CmSeI [Pmmn] | HSE06 hybrid DFT | computed layer band gap 3.25 eV
monoclinic C10H8Er2N4O14S [C2/c, no. 15] | r2SCAN+rVV10 (remark: 4f levels left out) | computed layer band gap 3.87 eV | computed layer least direct gap 3.89 eV
GeNb2Te4 [P21/c] | HSE06 hybrid DFT | computed layer band gap 0.70 eV
monoclinic NbVS4 [Pm, no. 6] | HSE06 hybrid DFT | computed layer band gap 1.27 eV
orthorhombic C6H8BKN4 [Cmc21, no. 36] | HSE06 hybrid DFT | computed layer band gap 5.92 eV
monoclinic C9H6CoN8O2 [C2, no. 5] | HSE06 hybrid DFT | computed layer band gap 3.18 eV
tetragonal EuYbH2I2 [P4mm, no. 99] | r2SCAN+rVV10 | computed layer band gap 0.54 eV | computed layer least direct gap within one spin 0.59 eV | computed layer band gap with spin-orbit coupling 0.12 eV
trigonal Nb3PoBr7 [P3m1, no. 156] | HSE06 hybrid DFT | computed layer band gap 1.53 eV
tetragonal MnFeTe2 [P-4m2, no. 115] | r2SCAN+rVV10 | computed layer band gap 0.71 eV | computed layer least direct gap 0.77 eV | computed layer band gap with spin-orbit coupling 0.68 eV
monoclinic FeNbSe2 [P21/c, no. 14] | r2SCAN+rVV10 | computed layer band gap 0.00 eV
GdHIBr [P63mc] | HSE06 hybrid DFT | computed layer band gap 4.38 eV
monoclinic C14H12CdN6O2S2 [P21/c, no. 14] | HSE06 hybrid DFT | computed layer band gap 3.83 eV
monoclinic CrVS4 [C2, no. 5] | HSE06 hybrid DFT | computed layer band gap 0.96 eV
InAlSeS2 [Cmc21] | HSE06 hybrid DFT | computed layer band gap 3.05 eV
orthorhombic stannous sulfide [Pnma, no. 62] | HSE06 hybrid DFT | computed layer band gap 2.47 eV
monoclinic GaAl2Te3 [C2/m, no. 12] | r2SCAN+rVV10 | computed layer band gap 1.98 eV | computed layer band gap with spin-orbit coupling 1.93 eV